| crystal | space group | system | theory | remark | result |
|---|---|---|---|---|---|
| V₄K₃CsN₈ | P4̄m2, #115 | - | WC | doubtful: the cell and its end members may not have kept one structure | E_mix (ref. CsVN₂ and KVN₂, both Fd3̄m) -0.971 meV/atom |
| gamma-TeO₂ | - | substitutional selenium on the oxygen site (next to 1 Te), 1 in every 16 substituted | DFT-PBEsol | - | substitution energy 2.4 eV |
| Sc4Se3Te3 | C2/m | - | GLLB-SC | - | calculated band-gap energy 1.0 eV |
| YTaN2O | Pmc21 | (110) surface, 9.0 Å film | vdW-DF-C09 | - | electron affinity (EA) 2.7 eV |
| NiCoMo₂Ge₂ | Pmc2₁, #26 | - | PET-OMat-S (machine-learned potential) | - | transverse wave speed cT in a polycrystalline solid 3.097 km/s; θD^el 432.8 K |
| AlPd₄YMg₂ | R3̄m, #166 | - | DFT-HSE06 | doubtful: it includes the strain energy of another functional's geometry | E_form -0.9 eV per atom |
| (112̄0)-oriented Ga₂InB₂P₅ surface | R3m, #160 | 3.6 Å thick film | DFT-PBEsol | - | electron affinity (EA) 4.0 eV |
| CuNbSe₂ | P6₃mc, #186 | - | DFT-PBEsol | - | E_form -0.6 eV per atom |